| compound | symmetry | system | functional | remark | result |
|---|---|---|---|---|---|
| Cl/Si(100)-(2×1) (1 ML, one Cl per dimer atom) | - | S atom (in F2S, which has no bond to the surface; bonded to 2 F) of reacted SF4 (split into F2S (with no bond to the surface) and 2 × F (on Si)), surface coverage 0.85 nm⁻² | HSE06 ΔSCF on r2SCAN+rVV10 geometries | not checked against measurements; other products may be lower; less sure, as electrons probably drifted into a level that the hole pulls down | S 2p3/2 core-level shift with respect to S bound to 4 F atoms in gaseous SF$_{4}$ -6.00 eV |
| MgCl$_{2}$ surface with (10$\bar{1}$4) orientation | - | ligand transfer Cl* + Htfac → tfac* + HCl (tfac = trifluoroacetylacetonate), which hands tfac to a top Mg atom (originally bonded to 5 Cl), cell area 1.56 nm² | r2SCAN+rVV10 | the saddle may be that of another motion | ΔZPE of activation from the adsorbed state -0.13 eV; ZPVE correction to the saddle-point energy relative to isolated reactants -0.11 eV |
| cubic ZrC | Fm$\bar{3}$m | Co diffusion by exchange with a vacancy, replacing zirconium, with a zirconium-site vacancy as its partner | RPBE on r2SCAN geometries | not checked against measurements; a lower path may be missing; activation energies built on it missed their lab check | 3D migration barrier 4.38 eV; maximum saddle-point energy of the dopant-moving jumps, with the lowest dopant–vacancy pair as zero 4.38 eV |
| slab model of the antipolar orthorhombic Pbca Hf$_{0.5}$Zr$_{0.5}$O$_{2}$ (001) surface (free-standing, 2 cation layers) | - | indexing cell: 10.0 × 5.2 × 5.1 Å, cation order: alternating Hf/Zr planes, adsorbates: none | r2SCAN+rVV10 | not checked against measurements; the film left that phase as it relaxed, and what it became depends on the search | average bond length in cation layer 1 from the surface (averaged over both surfaces) 2.037 angstrom |